Simulation summary

r2SCAN gives HfRu2FeC (space group C2/m) a volume of 12.6 Å³ per atom.
PBEsol predicts that TiVO4 (space group P212121) has a volume of 10.3 Å³ per atom.
r2SCAN-L gives PdPt3Sn8 (space group Pm-3m) a volume of 23.3 Å³ per atom.
MACE-MPA-0 (machine-learned potential) gives Ba3SrCu4O8 (space group Cm) a volume of 16.5 Å³ per atom.
vdW-DF-cx predicts that Ag2CuTaTe4 (space group P-42m) has a volume of 28.9 Å³ per atom.
Stillinger-Weber (force field) predicts that ZnCdHgS3 (space group Cc) has a volume of 23.1 Å³ per atom.
HSE06 predicts that YCuSe2 (space group P3m1) has a volume of 23.3 Å³ per atom.
PBEsol gives ZrRh8Sb2 (space group Immm) a volume of 15.8 Å³ per atom.
HSE06 predicts that ordered Ta0.5Nb0.5Ni (space group Imma) has a volume of 14.3 Å³ per atom.
r2SCAN gives Mg4TeS3O16 (space group P-43m) a volume of 21.1 Å³ per atom.
EAM (force field) predicts that Fe2PdNi5 (space group Pbam) has a volume of 11.7 Å³ per atom.
PBEsol gives Y2NiF8 (space group C2/m) a volume of 12.8 Å³ per atom.
HSE06 predicts that Fr2TeS2 (space group Cmc21) has a volume of 39.8 Å³ per atom.
MACE-MPA-0 (machine-learned potential) predicts that Fe2Co2Ni3Au5 (space group Cm) has a volume of 14.2 Å³ per atom.
r2SCAN predicts that TiVNi2Si3Ge (space group C2/m) has a volume of 12.5 Å³ per atom.
PBEsol predicts that BaMgAg (space group Pnma) has a volume of 29.2 Å³ per atom.